Calculated properties

With ωB97X-D3(BJ), we obtain for the transition state of the gas-phase reaction MoOCl4 + Si(OCH3)(OSiH3)3 → MoO(OSi(OSiH3)3)Cl3 + CH3Cl (singlet path; second reactant: a molecular model of a methoxy group; surface modeled: silica) an unsigned imaginary frequency ν<sub>i</sub> of 617 cm⁻¹ and a q<sub>Hirshfeld</sub> (first reactant fragment) of -0.13 e.
With ωB97X-D3(BJ), we obtain for the transition state of the gas-phase reaction Ti(N(CH3)2)4 + SiH(NH2)3 → TiH(N(CH3)2)3 + Si(NH2)3(N(CH3)2) (singlet path; second reactant: a molecular model of a hydride on nitride; surface modeled: silicon nitride) an unsigned imaginary frequency ν<sub>i</sub> of 139 cm⁻¹ and a q<sub>Hirshfeld</sub> (first reactant fragment) of 0.05 e.
Calculations on the activated complex in the gas-phase protolytic reaction between SiHCl<sub>3</sub> and HN(CH<sub>3</sub>)<sub>2</sub> that yields SiHCl<sub>2</sub>N(CH<sub>3</sub>)<sub>2</sub> and HCl (on the singlet surface) with ωB97X-D3(BJ) yield an unsigned imaginary frequency ν<sub>i</sub> of 88 cm⁻¹ and a q<sub>Hirshfeld</sub> (first reactant fragment) of -0.31 e.
Calculations on the transition state of the gas-phase reaction Mo(MeCp)(CO)(NO) + cyclo[NHSiH2NHSiH2] → MoH(cyclo[NSiH2NHSiH2])(MeCp)(CO)(NO) (singlet path; second reactant: a molecular model of a silazane ring of two Si; surface modeled: silicon nitride) with ωB97X-D3(BJ) yield an unsigned imaginary frequency ν<sub>i</sub> of 1206 cm⁻¹, an additional inter-reactant C–H bond distance of 1.74 Å, a Mayer bond index of the additional C–H bond joining the two reactants of 0.21 and a q<sub>Hirshfeld</sub> (first reactant fragment) of 0.19 e.
Calculations on the transition state of the gas-phase reaction CH3C(O)OH + Si(OH)3(Si(OH)3) → SiH(OH)3 + Si(OH)3(OC(O)(CH3)) (singlet path; second reactant: a molecular model of an oxygen vacancy, which is an Si-Si bond; surface modeled: silica) with ωB97X-D3(BJ) yield an unsigned imaginary frequency ν<sub>i</sub> of 385 cm⁻¹, an additional inter-reactant H–Si bond distance of 2.35 Å, a Mayer bond index of the additional H–Si bond joining the two reactants of 0.14 and a q<sub>Hirshfeld</sub> (first reactant fragment) of 0.22 e.
With ωB97X-D3(BJ), we obtain for the transition state of the gas-phase oxidative addition Rh(acac) + SiH2Cl2 → RhH(SiHCl2)(acac) (singlet path, step 2 of 2; acac: acetylacetonate) an unsigned imaginary frequency ν<sub>i</sub> of 56 cm⁻¹, an additional inter-reactant Rh–Cl bond distance of 2.44 Å, a Mayer bond index of the additional Rh–Cl bond joining the two reactants of 0.40 and a q<sub>Hirshfeld</sub> (first reactant fragment) of -0.03 e.
Calculations on the transition state of the gas-phase ligand exchange Ir(acac)(CO)2 + Si2H6 → IrH(CO)2 + CH3C(O)CHC(CH3)OSiH2SiH3 (singlet path, step 1 of 2; acac: acetylacetonate) with ωB97X-D3(BJ) yield an unsigned imaginary frequency ν<sub>i</sub> of 198 cm⁻¹, an additional inter-reactant Ir–Si bond distance of 2.69 Å, a Mayer bond index of the additional Ir–Si bond joining the two reactants of 0.30 and a q<sub>Hirshfeld</sub> (first reactant fragment) of 0.03 e.
With ωB97X-D3(BJ), we obtain for the transition state of the gas-phase ligand exchange TiI4 + Al(N(CH3)2)3 → Ti(N(CH3)2)I3 + Al(N(CH3)2)2I (singlet path) an unsigned imaginary frequency ν<sub>i</sub> of 64 cm⁻¹ and a q<sub>Hirshfeld</sub> (first reactant fragment) of 0.18 e.